According to LDA, the (100) surface plane of Pd2Si (palladium silicide) (#129) (5.6 Å film) has a D(E) averaged from about 0.2 eV below to about 0.2 eV above EF of 0.448 states/eV per atom.
At the HSE06 level, CsCl-type TmCd (#221) shows a D(E) averaged from about 0.2 eV below to about 0.2 eV above EF of 2.470 states/eV per atom, a spin polarization around the Fermi energy of -81.18 % and a maximum local spin moment of 1.559 μ_B.
According to HSE06, MgRuNiAl (#216) has a D(E) averaged from about 0.2 eV below to about 0.2 eV above EF of 0.288 states/eV per atom and an average Fermi velocity of 7.992 10⁵ m/s.
According to PBEsol, the (100) surface plane of Sr2Sc2Bi2S (#139) (12.2 Å film) has a D(E) averaged from about 0.2 eV below to about 0.2 eV above EF of 0.965 states/eV per atom.